Computed values

* 4H-CSi (P63mc), In at the C position (In_C), 4H polytype, hexagonal (h) C site, charge +2, 3 unpaired electrons, no free-carrier scattering, averaged over directions: HSE06 (partly with r2SCAN force constants) + T-matrix and Boltzmann transport (remark: the same calculation in r2SCAN missed its lab check on dopants that give free carriers; the defect's scattering is probably a little low; leaves out scattering by the defect's spin or reorientation; from a small supercell, whose images affect the defect strongly) lattice thermal conductivity at 300 K (1e17 defects/cm³) 469 W/(m K), lattice thermal conductivity at 300 K (1e18 defects/cm³) 450 W/(m K), lattice thermal conductivity at 300 K (1e19 defects/cm³) 347 W/(m K), lattice thermal conductivity at 300 K (1e20 defects/cm³) 147 W/(m K)